Calculated properties

α-quartz silica, complex of silicon-site magnesium and interstitial copper, charge +2, spin 3/2, about C1 symmetry, nucleus: O with 1 Si at 1.63 Å, 1 Cu at 1.85 Å and 1 Mg at 1.92 Å, 3.13 Å from the atom with the most spin by HSE → ¹⁷O A-tensor eigenvalue of smallest magnitude -5.72 MHz, ¹⁷O principal hyperfine coupling constant (middle by magnitude) -6.51 MHz, ¹⁷O principal hyperfine coupling constant (largest in magnitude) -19.7 MHz, core contribution to the ¹⁷O Fermi contact term 3.94 MHz
normal Si-O bond in the near-interface region of SiO$_2$ on Si-strained Si$_{0.75}$Ge$_{0.25}$(001), 0.6 Å into the Si0.75Ge0.25 from interface 1, total charge 0, reaction: Si-O + NH3 → Si-NH2 + H-O by HISS + transition-state theory with a kT/h prefactor (remark: one path at one site in one model; the bonds that change differ from those named; not checked against measurements) → log10 of the ZPE-corrected forward rate constant in s⁻¹ at 125 °C -8.3, log10 of the ZPE-corrected forward rate constant in s⁻¹ at 400 °C 0.6, log10(k$_{reverse}$ [s⁻¹]) at 125 °C, incl. ZPE 10.6, log10(k$_{reverse}$ [s⁻¹]) at 400 °C, incl. ZPE 11.8
rutile tin dioxide, tin-site magnesium, net spin 3 μB at charge +1 and 2 μB at charge 0 by DD-r2SCAN (remark: the same atoms are lower as another defect; the spin is unsure; from an extrapolated curve; such barriers missed their lab check, and real ones can be far lower) → classical thermal barrier for electron capture from the 1D configuration-coordinate model, starting charge state +1 0.60 eV, Marcus-theory energy barrier to electron capture, initial charge +1 0.56 eV, classical barrier to hole trapping by the defect in charge state 0, from configuration-coordinate curves 0.00 eV, Marcus barrier for hole capture in charge state 0 0.00 eV
HfO$_2$:Sc (Pca2₁, 6.25% cation-site substitution, 1.56% of O sites vacant for charge balance), (111) film at -3% biaxial strain, one quasi-random Hf30Sc2O63 cell, uniform polarization reversal through the tetragonal structure by GGA-PBEsol (remark: the same calculation in r2SCAN+rVV10 missed its lab check; real films switch at far lower fields) → E$_c$,int from the path's maximum slope, forward direction 10.6 MV/cm, homogeneous-switching coercive field from the path's steepest slope, backward 8.4 MV/cm
individual tungsten adatom on a two-monolayer pseudomorphic molybdenum film on Ru(0001) by GGA-PBEsol (remark: the same calculation in r2SCAN+rVV10 missed its lab check on metal adatoms; the adatom is partly embedded, or the surface buckles under it; the added element's arrangement is assumed) → ΔE$_{ads}$ from the free atom (negative = exothermic) -7.000 eV
hydroxylated wurtzite ZnO(10-10), with 3.0 terminal OH, 3.0 bridging OH and 3.0 H2O per nm², surface O atom (bonded to H, and to Si of the adsorbate; accepting an H bond from O, donating an H bond to Cl; 0.9 Å above the adsorbate-free surface's top heavy atom) beside reacted SiMe3Cl (split into C3H10OSi (with OH from the slab, with no bond to the surface) and Cl (on Zn)), coverage 0.75 per nm² by r2SCAN on r2SCAN+rVV10 geometries (remark: other products may be lower) → O Bader charge (ground state) -1.49 e, Q$_{Bader}$ of O (final state, incl. core-hole charge) -0.96 e
Langmuir–Hinshelwood step H$_2$* + I* → HI* + H* on Si-terminated Mo$_5$Si$_3$(110) by harmonic transition-state theory on optB88-vdW//rev-vdW-DF2 (remark: the same calculation in rev-vdW-DF2 missed its lab check on barriers) → base-10 logarithm of the per-site forward rate constant in s⁻¹ at 200 °C and unit coverages -5.2, base-10 logarithm of the per-site forward rate constant in s⁻¹ at 300 °C and unit coverages -2.6, base-10 logarithm of the per-site forward rate constant in s⁻¹ at 400 °C and unit coverages -0.8, base-10 logarithm of the per-site reverse rate constant in s⁻¹ at 300 °C and unit coverages 9.9
hydroxyl-terminated α-Al$_2$O$_3$(0001) (15.3 μ-OH/nm²), band of the Ru-C stretch of C bonded to O and Ru (mixed with the skeletal bend at C bonded to O and Ru; skeletal bend at Ru bonded to six C and O; one mode per cell) at the reacting site after the step Ru(chd)(CO)3 → Ru(chd)(CO)2* + CO (chd = 1,3-cyclohexadiene), 1.4 nm² cell by r2SCAN+rVV10 (remark: such values missed their lab check in r2SCAN+rVV10; the product may have lower forms) → harmonic vibrational wavenumber ν̃ 511 cm-1, vibrational wavenumber in the harmonic approximation with hydrogen exchanged for deuterium 493 cm-1
Al in place of Hf at the 180° domain wall on (010) in polar orthorhombic (Pca21) Hf0.5Zr0.5O2, with the tetragonal pattern kept and the polar layers in register, cations ordered in planes that alternate along c, at -1% biaxial strain across the polar axis, charge -1, defect at (0, 0, 0) of the non-polar parent's cell, one defect per 53 Å² of wall, wall moving with oxygen staying in its cation tetrahedron by r2SCAN+rVV10 (remark: not checked against measurements) → ΔE‡ for motion of the undefected domain wall, same area of wall 0.097 eV
TiSi (Pnma), P migration by the interstitial mechanism, in the fastest direction, along [010], under 1 bar of P2, as if the solution stayed dilute and no compound formed by r2SCAN+rVV10 + harmonic transition-state theory on rescaled r2SCAN geometries and vibrations (remark: not checked against measurements) → log₁₀ of the permeability Φ (atoms m⁻¹ s⁻¹) at 100 °C -29.1, log₁₀ of the permeability Φ (atoms m⁻¹ s⁻¹) at 400 °C -8.5, log₁₀ of the permeability Φ (atoms m⁻¹ s⁻¹) at 800 °C 1.1
hydroxylated ($\bar{1}$11) face of monoclinic-phase HfO$_2$ bearing 2.3 terminal and 2.3 bridging OH groups per square nanometer, surface Hf atom (bonded to 6 O, and to N of the adsorbate; 1.8 Å below the adsorbate-free surface's top heavy atom) beside the adsorbed product of the step O-H* + O-Sn(NMe2)3* → (O)2Sn(NMe2)2* + HNMe2 (earlier: Sn(NMe2)4 binds at O-H and loses NMe2 as HNMe2), coverage 0.76 per nm² by PBEsol ΔSCF on r2SCAN+rVV10 geometries (remark: its lab check passed, but had no case like this; its calibration, in a metal, may not carry over; the product may have lower forms; less sure for a transition metal in a compound) → Hf 4f7/2 binding energy (referenced to the vacuum level of the adsorbate-free surface, calibrated to one measured line) 21.01 eV
hydrolytic cleavage of the molybdenum–oxygen bond of the MoO$_3$ model compound MoO$_2$(OH)-OMoO$_2$OH by H$_3$O⁺ in aqueous acid, 3 further explicit waters, etchant at 1 mol/L, hydrolysis by PBE0-D3(BJ)/SMD//B3LYP-D4 (remark: this method missed its lab check; the change with temperature is unreliable; the metal has fewer neighbors than in many solids, so may react far more easily than its film; the metal may hold too few waters; ωB97M-V's barriers on metals are below measured ones; forms with a further bridge, which can be much lower, were left out) → log10 of the pseudo-first-order Eyring rate constant per bond in s⁻¹ at 80 °C and 1 mol/L etchant 1.2, log10 of the pseudo-first-order Eyring rate constant per bond in s⁻¹ at 160 °C and 1 mol/L etchant 1.4
Mo (molybdenum) (Im$\bar{3}$m), cleavage fracture on a (100) plane decorated with Cu_Mo substitutional defects, 2.52 Cu per nm² or 1 per 4 primitive cells of the plane, neutral cell, cut between atomic planes 1.58 Å apart by r²SCAN (remark: this method missed its lab check; r2SCAN probably overstates the clean faces' magnetism) → E$_{seg}$ per Cu atom (bulk → relaxed cleavage surface, negative values weaken cohesion) -1.94 eV, relative change in relaxed work of separation with respect to the pure crystal -11.5 %
amorphous In$_2$O$_3$, In atom (with a share of the trapped electrons; neighbours O at 2.12, 2.13, 2.24 and 2.57 Å; nearest metal In at 2.86 Å; 1.87 Å from the defect) at an O vacancy (charge 0; the missing O was bonded to 4 In; nearest metals In at 1.9 Å, In at 2.1 Å, In at 2.3 Å, In at 2.8 Å and In at 3.9 Å) by LAK on r2SCAN geometries (remark: such values missed their lab check, which had only other elements; a learned potential made the glass; the structure isn't a minimum in HSE06; it may ionize in a larger cell) → ¹¹⁵In quadrupole coupling C_Q (eQV_zz/h) -280 MHz, quadrupolar asymmetry parameter η$_Q$ 0.24
detachment of the CCH$_2$CH$_2$CHCHCH$_2$CH$_2$CH ring from Rh(cyclo[CCH$_2$CH$_2$CHCHCH$_2$CH$_2$CH])* on Rh(100), with both the ring and Rh remaining adsorbed by harmonic transition-state theory on r2SCAN+rVV10//rev-vdW-DF2 (remark: the same calculation in rev-vdW-DF2 missed its lab check on barriers) → decadic logarithm of the forward rate coefficient in s⁻¹ at 200 °C 1.8, decadic logarithm of the forward rate coefficient in s⁻¹ at 300 °C 3.9, decadic logarithm of the forward rate coefficient in s⁻¹ at 400 °C 5.3, base-10 logarithm of the per-site reverse rate constant in s⁻¹ at 300 °C and unit coverages 4.4
AlF$_3$_ads on platinum (111) by optB88-vdW//rev-vdW-DF2 (remark: the same calculation in rev-vdW-DF2 missed its lab check on binding energies) → adsorption Gibbs free energy ΔG$_{ads}$(T, p) at T = 200 °C and p = 10 Pa, harmonic approximation 0.09 eV, adsorption Gibbs free energy ΔG$_{ads}$(T, p) at T = 300 °C and p = 10 Pa, harmonic approximation 0.32 eV, adsorption Gibbs free energy ΔG$_{ads}$(T, p) at T = 400 °C and p = 10 Pa, harmonic approximation 0.54 eV
ZB indium phosphide, phosphorus antisite on the indium site, charge +1, Td symmetry, local vibrational mode: the 4th highest of 4, 3-fold degenerate, in a phonon gap by r²SCAN (remark: its lab check passed, but had no case like this; the structure changed as it relaxed; the cell may be too small) → ω$_{harm}$ 228 cm-1
gas-phase dissociative ionization e⁻ + SnMe3(GeH3) → SnMe3⁺ + GeH3 + 2 e⁻ by CCSD(T)//ωB97X-D3(BJ) (remark: not checked against measurements) → thermodynamic threshold (T = 0 K) 9.19 eV
a-GeSe, reaction Ge-Se + H2 → Ge-H + H-Se of one molecule with one Ge-Se bond, at one 2.38 Å bond picked as typical, with the attacked Ge bonded to 2 Se and 2 Ge, and the leaving Se to 2 Ge at an angle of 105° to the bond by r2SCAN+rVV10 (remark: a learned potential made the glass; other bonds change too; rough, as the saddle's unstable mode wasn't resolved) → ΔZPE‡ relative to the separated gas molecule and glass host 0.09 eV
amorphous oxide of In and Ga in the atomic ratio 1:2, Ga atom (bonded to 4 O at 1.80 to 1.91 Å) (the highest in coupling of 3 such), defect-free, quenched sample 7 by LAK on r2SCAN geometries (remark: such values missed their lab check; a learned potential made the glass) → ⁷¹Ga quadrupole coupling constant (C_Q) 16.4 MHz
amorphous Ga$_2$O$_3$, Ga atom (bonded to 5 O; to 4 O without the defect; 2.49 Å from the defect) at interstitial H (charge +1; as a hydroxyl; nearest metals Ga at 2.3 Å, Ga at 2.3 Å, Ga at 2.5 Å, Ga at 2.5 Å and Ga at 3.1 Å) by r²SCAN (remark: such values missed their lab check; a learned potential made the glass) → ⁷¹Ga quadrupole coupling constant (C_Q) 6.8 MHz, quadrupolar asymmetry parameter η$_Q$ 0.58
SiHC(CH3)(NCH3)2(ads) → SiC(CH3)(NCH3)2(ads) + H(ads) on the Ni(111) surface by rev-vdW-DF2 (remark: not checked against measurements) → reaction energy relative to isolated adsorbed species, without coadsorbate interactions -0.12 eV
Ce-substituted Pca2₁ Hf$_{0.5}$Zr$_{0.5}$O$_2$, 12.5% of cation sites, (111) film at -2% biaxial strain, one quasi-random Hf14Zr14Ce4O64 cell, lowest unconstrained path found for polarization reversal in 32 formula units by r²SCAN (remark: not checked against measurements) → ferroelectric switching barrier 16.4 meV per formula unit
(000$\bar{1}$) face of 4H-SiC with one H on each top C atom, after adsorbing 6.1 H atoms per nm², 0.98 nm² cell by r2SCAN+rVV10 (remark: a rebuilt layer, which a real surface needn't reach; on the hexagonally stacked one of this polytype's two terraces) → initial-state mean Bader charge of the surface carbon atoms that go on to bond 1 added H -2.43 e, q_C from Bader analysis, averaged over surface C with 1 bonded added H, after modification -1.70 e, pre-modification average C–Si back-bond distance (bonds that remain unbroken) at surface C sites that bind 1 added H 1.877 Å, d$_{bb}$(C–Si), mean over intact back bonds, after modification, surface C bonded to 1 added H 1.866 Å